First-principles data

Q: What does r²SCAN give for orthorhombic CoMnB3 in Cmcm?
A: The ρ × λ (worst axis) is 25.9 ×10⁻¹⁶ Ω m².

Q: What does r²SCAN give for monoclinic RuNiMo in P2_1/m?
A: The ρ × λ (worst axis) is 11.8 ×10⁻¹⁶ Ω m².

Task: estimate the r²SCAN result for monoclinic Sn2Pd8Se in C2/m.
Answer: ρ × λ (worst axis) 36.1 ×10⁻¹⁶ Ω m²

Q: What does r²SCAN give for orthorhombic Mo3B2 in Immm?
A: The ρ × λ (worst axis) is 13.0 ×10⁻¹⁶ Ω m².

Q: What does r²SCAN give for hexagonal GaCo3Zr2 in P6_3/mmc?
A: The ρ × λ (worst axis) is 43.7 ×10⁻¹⁶ Ω m².

Task: estimate the r²SCAN result for tetragonal Sn4Cu4Hf3 in I-42m.
Answer: ρ × λ (worst axis) 820 ×10⁻¹⁶ Ω m²

Q: What does r²SCAN give for hexagonal Sn3AgCe5 in P6_3/mcm?
A: The ρ × λ (worst axis) is 107 ×10⁻¹⁶ Ω m² and the transport spin polarization is 67 %.

Task: estimate the r²SCAN result for Ti6NiPd5 in C2/m.
Answer: ρ × λ (worst axis) 14.8 ×10⁻¹⁶ Ω m²

Task: estimate the r²SCAN result for monoclinic Pd2Y6S in P2_1/c.
Answer: ρ × λ (worst axis) 40.9 ×10⁻¹⁶ Ω m² and transport spin polarization -12 %

Task: estimate the r²SCAN result for orthorhombic CoZrGe in Pnma.
Answer: ρ × λ (worst axis) 26.3 ×10⁻¹⁶ Ω m²

Q: What does r²SCAN give for orthorhombic PdBa2 in Pnnm?
A: The ρ × λ (worst axis) is 72.1 ×10⁻¹⁶ Ω m².

Q: What does r²SCAN give for monoclinic Au4Mg7Ca3 in C2/m?
A: The ρ × λ (worst axis) is 25.2 ×10⁻¹⁶ Ω m².

Task: estimate the r²SCAN+rVV10 result for monoclinic SnSbTe3 in P2_1/m.
Answer: ρ × λ (worst axis) 32.2 ×10⁻¹⁶ Ω m²

Task: estimate the r²SCAN result for monoclinic Ta6S.
Answer: ρ × λ (worst axis) 44.3 ×10⁻¹⁶ Ω m²

Q: What does r²SCAN give for tetragonal Ni11Hf9 in I4/m?
A: The ρ × λ (worst axis) is 23.0 ×10⁻¹⁶ Ω m².

Q: What does r²SCAN+rVV10 give for monoclinic La6SiTe5 in C2/m?
A: The ρ × λ (worst axis) is 25.7 ×10⁻¹⁶ Ω m².

Q: What does r²SCAN give for trigonal Zr2HfC3 in P-3m1?
A: The ρ × λ (worst axis) is 31.2 ×10⁻¹⁶ Ω m².

Q: What does r²SCAN give for Sc6TcTl2 in P-62m?
A: The ρ × λ (worst axis) is 57.2 ×10⁻¹⁶ Ω m² and the transport spin polarization is 4 %.

Q: What does r²SCAN give for Sr2Mn2CuAs2O2 in I-4m2?
A: The ρ × λ (worst axis) is 601 ×10⁻¹⁶ Ω m² and the transport spin polarization is -12 %.

Task: estimate the r²SCAN+rVV10 result for In3SnSe6 in P21/m.
Answer: ρ × λ (worst axis) 287 ×10⁻¹⁶ Ω m²

Task: estimate the r²SCAN result for monoclinic Zn2Ni2Sc in C2/m.
Answer: ρ × λ (worst axis) 15.6 ×10⁻¹⁶ Ω m²

Q: What does r²SCAN+rVV10 give for trigonal In2Se in P-3m1?
A: The ρ × λ (worst axis) is 21.7 ×10⁻¹⁶ Ω m².

Q: What does r²SCAN give for Ti3MnAl2 in Cmmm?
A: The ρ × λ (worst axis) is 40.1 ×10⁻¹⁶ Ω m² and the transport spin polarization is 30 %.

Q: What does r²SCAN give for monoclinic SnIrSr in C2/m?
A: The ρ × λ (worst axis) is 127 ×10⁻¹⁶ Ω m².

Task: estimate the r²SCAN result for NbCrPd6 in P4/mmm.
Answer: ρ × λ (worst axis) 52.8 ×10⁻¹⁶ Ω m²

Q: What does r²SCAN give for orthorhombic GaCaSrSi in Amm2?
A: The ρ × λ (worst axis) is 156 ×10⁻¹⁶ Ω m².

Task: estimate the r²SCAN result for orthorhombic Al6Ga2Cu in Immm.
Answer: ρ × λ (worst axis) 14.0 ×10⁻¹⁶ Ω m²

Task: estimate the r²SCAN result for tetragonal AgPd3Zr6Hf2 in P4/mmm.
Answer: ρ × λ (worst axis) 35.5 ×10⁻¹⁶ Ω m²

Task: estimate the r²SCAN result for monoclinic Zn11CuSr in C2/m.
Answer: ρ × λ (worst axis) 14.2 ×10⁻¹⁶ Ω m²

Q: What does r²SCAN give for tetragonal Al4Mg8Ba in I4/mmm?
A: The ρ × λ (worst axis) is 23.4 ×10⁻¹⁶ Ω m².

Task: estimate the r²SCAN+rVV10 result for Au2BiSb2 in R-3m.
Answer: ρ × λ (worst axis) 14.9 ×10⁻¹⁶ Ω m²

Q: What does r²SCAN give for orthorhombic GaV2 in Pnma?
A: The ρ × λ (worst axis) is 30.9 ×10⁻¹⁶ Ω m² and the transport spin polarization is -6 %.